spinel cadmium indium selenide, Cd_{In}^{0} defect, vs. pure elements, 28 atoms/cell / TM (remark: doubtful: it includes the strain energy of another functional's geometry) / E_form 1.2 eV
CrI3 in P-31m, neutral I vacancy, 24-atom cell, Cr-rich / MS1 (remark: doubtful: it includes the strain energy of another functional's geometry) / E_form 0.7 eV
trigonal AlFe8Ti3 in P3m1, no. 156, Al_{Fe}^{0} defect (site 2 of 4), vs. pure elements, 36 atoms/cell / rMS-RPBEl (remark: doubtful: it includes the strain energy of another functional's geometry) / E_form -0.3 eV
In6AlP5Sb2 in R3m, neutral In vacancy (site 1 of 6), 42-atom cell, from the pure elements / r²SCAN+D3(BJ) (remark: doubtful) / E_form 1.9 eV
Ti2Ta2Co in I4/mmm, neutral Co-on-Ta antisite, 25-atom cell, from the pure elements / PBEsol / E_form -0.7 eV
orthorhombic Ag2Na4PSb in Amm2, no. 38, V_{P}^{0} defect, vs. pure elements, 32 atoms/cell / r2SCAN / E_form 2.4 eV
orthorhombic GaIn2P3 in Pmn21, no. 31, O_{i}^{0} defect, vs. pure elements, 24 atoms/cell / r2SCAN / E_form -1.5 eV
monoclinic Ge2HfO8Si in C2/m, no. 12, V_{Ge}^{0} defect, vs. pure elements, 24 atoms/cell / PBEsol / E_form 11.0 eV
rhombohedral AuF6Rb in R-3, no. 148, V_{F}^{0} defect, vs. pure elements, 24 atoms/cell / LDA / E_form 2.2 eV
rhombohedral Al4Ga3InP8 in R3m, no. 160, Ga_{Al}^{0} defect (site 2 of 4), vs. pure elements, 48 atoms/cell / r²SCAN+rVV10 / E_form 0.4 eV
tetragonal AgAuCa6 in I4/mmm, no. 139, H_{i}^{0} defect, vs. pure elements, 32 atoms/cell / PBEsol (remark: doubtful: it relaxed to a cell whose proportions differ from the given one's by over 8%) / E_form -0.7 eV
monoclinic Ba2CaSe4Sr in P2/m, no. 10, V_{Se}^{0} defect (next to 3 Ba, 1 Ca and 2 Sr), vs. pure elements, 32 atoms/cell / SevenNet-l3i5 (machine-learned potential) / E_form 3.1 eV
orthorhombic As5Ga2In4P in Pmm2, no. 25, V_{In}^{0} defect (site 1 of 4), vs. pure elements, 24 atoms/cell / SG4 / E_form 3.2 eV
hexagonal AuC2CuV4 in P-6m2, no. 187, Vac_{V}^{0} defect (site 2 of 2), vs. pure elements, 32 atoms/cell / LDA (remark: doubtful: it includes the strain energy of another functional's geometry) / E_form 4.2 eV
tetragonal In2S4Te in I4/m, no. 87, V_{In}^{0} defect, vs. pure elements, 28 atoms/cell / r2SCAN / E_form 4.0 eV
Ba2CaUO6 in P21/c, neutral U vacancy, 40-atom cell, from the pure elements / r2SCAN (remark: doubtful: it includes the strain energy of another functional's geometry) / E_form 22.2 eV
tetragonal PdRu4Ti5 in P4/mmm, no. 123, V_{Pd}^{0} defect, vs. pure elements, 40 atoms/cell / BEEF-vdW (remark: doubtful: it includes the strain energy of another functional's geometry) / E_form 1.6 eV
ZrTi2VN4 in F222, neutral Ti vacancy (site 2 of 2), 32-atom cell, from the pure elements / vdW-DF (remark: doubtful: it includes the strain energy of another functional's geometry) / E_form 2.4 eV
tetragonal Ba2O9Ti5 in P4/mmm, no. 123, V_{Ti}^{0} defect (6-fold site), vs. pure elements, 32 atoms/cell / r2SCAN (remark: doubtful) / E_form 7.9 eV
monoclinic HgIn4SeTe2 in P2/m, no. 10, V_{In}^{0} defect (next to 1 Hg, 2 Se and 3 Te), vs. pure elements, 32 atoms/cell / HSE06 (remark: doubtful: it includes the strain energy of another functional's geometry) / E_form 0.5 eV
monoclinic Al3As4In4Sb3 in Cm, no. 8, V_{In}^{0} defect (next to 3 As and 1 Sb), vs. pure elements, 42 atoms/cell / rMS-RPBEl (remark: doubtful: it includes the strain energy of another functional's geometry) / E_form 1.3 eV
cubic Mo15Ta in Pm-3m, no. 221, V_{Mo}^{0} defect (site 1 of 4), in the tantalum-rich limit, using a cell of 32 atoms / r2SCAN / E_form 3.6 eV
orthorhombic Ga3In5P6Sb2 in Fmm2, no. 42, Cu_{i}^{0} defect, vs. pure elements, 32 atoms/cell / r2SCAN (remark: doubtful: it includes the strain energy of another functional's geometry) / E_form 1.8 eV
rhombohedral PdPt4S8 in R-3m, no. 166, Pd_{i}^{0} defect, vs. pure elements, 26 atoms/cell / PET-OMAD-S (machine-learned potential) / E_form -0.5 eV
orthorhombic AgRbS2Zn in Cmme, no. 67, S_{Ag}^{0} defect, vs. pure elements, 40 atoms/cell / PBEsol / E_form 0.9 eV
monoclinic AsIn6N5 in Cm, no. 8, V_{N}^{0} defect (site 2 of 3), vs. pure elements, 36 atoms/cell / PBEsol / E_form 1.0 eV
monoclinic Cd2Hg3Te7Zn2 in Cm, no. 8, V_{Te}^{0} defect (site 2 of 7), vs. pure elements, 42 atoms/cell / r²SCAN+D3(BJ)+SOC (remark: doubtful: it includes the strain energy of another functional's geometry) / E_form 1.6 eV
Pt3Sn4 in R-3m, neutral Sn vacancy (7-fold site), 28-atom cell, Sn-rich / MS1 (remark: doubtful: it includes the strain energy of another functional's geometry) / E_form 1.6 eV
BaCoS2O8 in C2/m, neutral He interstitial, 36-atom cell, from the pure elements / PBEsol / E_form 0.2 eV
Zr2WMoC4 in P2/m, neutral C vacancy (next to 1 Mo, 2 W and 3 Zr), 32-atom cell, from the pure elements / r²SCAN+SOC (remark: doubtful: it includes the strain energy of another functional's geometry) / E_form 0.3 eV
orthorhombic Ge2Si3Sn3 in Pmm2, no. 25, Ge_{Sn}^{0} defect (site 2 of 3), vs. pure elements, 32 atoms/cell / PBEsol / E_form -0.2 eV
monoclinic As3HfLaZn in P21/m, no. 11, V_{As}^{0} defect (next to 2 Hf, 3 La and 1 Zn), vs. pure elements, 24 atoms/cell / PET-OMAD-S (machine-learned potential) / E_form 2.1 eV